DFT results

formula & symmetry & case & method & result \\
\hline
MgNi$_{5}$ & - & thin (010)-oriented layer, about 11 Å thick, with Au for the outermost Ni & r2SCAN meta-GGA & electronic density of states near the Fermi level (within about 0.2 eV) 0.684 states/eV per atom; spin polarization around the Fermi energy -50.90 %; maximum local spin moment 0.639 μB \\
Ag5Cu4 & P-3m1 & (10-10) surface, 9.6 Å film & DFT (PBEsol) & electronic density of states near the Fermi level (within about 0.2 eV) 0.279 states/eV per atom \\